Calculated properties

With r2SCAN+rVV10 on r2SCAN geometries, we obtain for one impact of a neutral 50 eV Ar atom on restructured bare β-Si<sub>3</sub>N<sub>4</sub>(0001) surface (polar angle 30° from the surface normal, flight line 0.99 Å from N 1.7 Å down from the top and 1.98 Å from Si 1.9 Å down from the top, slab temperature 0 K, taken at the force maximum on the projectile) (remark: not checked against measurements; one trajectory, not a mean) a potential energy (relative to the slab at rest and the projectile far away) of 21.44 eV.